Simulation summary

Sr-doped tetragonal (P42/nmc) ZrO2 with Sr on 3.12% of cation sites and compensating vacancies on 1.56% of O sites, coherent with the (111) plane of the polar phase at 0% biaxial strain, in its own most stable orientation, one SQS supercell (Zr31SrO63) by r2SCAN+rVV10 => effective CN of Sr 7.4, average bond length of Sr 2.476 Å, effective CN of Zr 6.6, average bond length of Zr 2.151 Å, effective CN of O 3.3, average bond length of O 2.154 Å